[r²SCAN+rVV10] glassy Y₂Si₂O₇, one He atom, at one cell's bottleneck, in a ring of 3 Y, 3 Si and 6 O atoms, centred 1.92 Å from the nearest atom of the undisturbed glass, closest contact He to O 2.19 Å, at the transition state (remark: a learned potential made the glass): largest harmonic wavenumber of the guest species with the host immobilized = 660 cm^-1, harmonic wavenumber ν̃ of the 2nd highest guest mode in a rigid glass matrix = 420 cm^-1
[r²SCAN+rVV10] Si-rich a-SiN:H with 13 at.% H (Si₅₂N₅₆H₁₆ model), one HF molecule, at rest in the lowest-energy site of one cell, centered 2.29 Å from the nearest atom of the pristine glass, shortest contact H–N 1.62 Å (remark: the glass is a bond-switching model; for the intact gas, which may also react with the glass): largest harmonic wavenumber of the guest species with the host immobilized = 2750 cm^-1, harmonic wavenumber ν̃ of the 2nd highest guest mode in a rigid glass matrix = 970 cm^-1, 3rd highest harmonic frequency from the guest-only partial Hessian = 950 cm^-1, ω_harm of the guest (4th highest mode, fixed host) = 230 cm^-1, ω_harm of the guest (5th highest mode, fixed host) = 120 cm^-1, ω_harm of the guest (6th highest mode, fixed host) = 100 cm^-1
[r²SCAN+rVV10] glassy Sc₂O₃, one N2 molecule, at rest in the lowest-energy site of one cell, centered 2.39 Å from the nearest atom of the pristine glass, shortest contact N–Sc 2.44 Å (remark: a learned potential made the glass; for the intact gas, which may also react with the glass): largest harmonic wavenumber of the guest species with the host immobilized = 2370 cm^-1, harmonic wavenumber ν̃ of the 2nd highest guest mode in a rigid glass matrix = 330 cm^-1, 3rd highest harmonic frequency from the guest-only partial Hessian = 320 cm^-1, ω_harm of the guest (4th highest mode, fixed host) = 260 cm^-1, ω_harm of the guest (5th highest mode, fixed host) = 250 cm^-1, ω_harm of the guest (6th highest mode, fixed host) = 140 cm^-1